Simulation summary

hybrid DFT (HSE06) predicts that In3Ga (Pm-3m) (remark: doubtful) has a mean carrier speed at the Fermi energy of 12.90 10⁵ m/s.
DFT (r2SCAN) gives A15 IrV$_3$ (uniaxial strain ∥ [001]: -3%) a density ρ of 10.82 g cm⁻³, a mean nearest-neighbour (NN) spacing of 2.417 Å, a shortest bond length from Ir to its first coordination sphere of 2.603 Å, a maximum first-shell bond length around iridium of 2.674 Å and an avg. transverse strain ε$_T$ of 0.729 %.
DFT (r2SCAN) gives HfCuGa2 (P4/mmm) a D(E) averaged from about 0.2 eV below to about 0.2 eV above E$_F$ of 0.299 states/eV per atom, a mean carrier speed at the Fermi energy of 7.163 10⁵ m/s, a Drude plasma energy ħω_p averaged over directions of 5.380 eV, an intraband plasma frequency ω$_p$ (E ∥ ab) of 5.125 eV, a c-axis Drude plasma frequency of 5.857 eV and a product of resistivity and electron mean free path, averaged over directions of 14.25 10⁻¹⁶ Ω m².
hybrid DFT (HSE06) gives A15 W$_3$Si (Pm-3n, cubic) a D(E) averaged from about 0.4 eV below to about 0.4 eV above E$_F$ of 0.342 states/eV per atom and a highest Gamma-point phonon wavenumber of the calculated cell of 334.6 cm-1.